First-principles data

| Formula | Symmetry | Case | Functional | Remark | Result |
|---|---|---|---|---|---|
| HfZr₂S₃Te₃ | #1 | 2D form, layer count 1 | LDA | - | ionization potential 5.34 eV |
| MgPb₂S₂Se | #156 | (11-20) surface plane, 4.1 Å slab | r2SCAN+rVV10 | doubtful: it includes the strain energy of another functional's geometry | E_surf 0.33 J/m^2 |